First-principles data

Task: estimate the PET-MAD-S 1.6+D3(BJ) (machine-learned potential) result for monoclinic Hg₇BiO₈ [Cm] (far pair).
Answer: binding energy E_b of the defect pair (negative for attraction) -0.338 eV